Calculated properties

We ran r²SCAN on HSE06 geometries on an Al–Al defect pair (AlSi–AlSi) in zinc-blende SiC (3C polytype, charge -1, spin 1/2, about C2v symmetry, nucleus: C with 2 Si at 1.83 Å and 2 Al at 2.01 Å, with the most spin) and found that its ∫(ρ↑ − ρ↓) dV over the atom's Voronoi cell is 0.336 electrons.

We ran DD-r²SCAN on Cu replacing Zn (CuZn) in ZnTe (total magnetic moment 1 μB for q = 0 and 0 μB for q = -1) (remark: such barriers missed their lab check, and real ones can be far lower) and found that its nonradiative hole capture barrier in the Marcus approximation, charge state -1 before capture is 0.18 eV.

We ran HISS on Fe on Al's site in wurtzite AlN in P63mc (net spin 5 μB at charge 0 and 4 μB at charge -1) (remark: such values missed their lab check) and found that its emission FWHM at 0 K for electron capture in charge state 0 is 0.62 eV and its PL FWHM (0 K, hole capture, initial charge -1) is 0.62 eV.

When the reaction NH3(g) + H* → NH2* + H2(g) (exchange with a surface group; the molecule's H atom bonds to the surface group's H atom, and the rest of the molecule stays on the surface) at a surface In atom on otherwise clean InN(11-20) surface (surface supercell of 1.40 nm²) is calculated with ωB97M-V//r²SCAN+rVV10 (remark: not checked against measurements), the adsorption energy prior to reaction, negative for binding is -1.69 eV, the reaction energy ΔE, separated reactants → separated products is 0.19 eV, the reaction energy to the adsorbed product state, referenced to the separated reactants, before desorption is -0.02 eV and the desorption energy of the gas-phase product is 0.20 eV.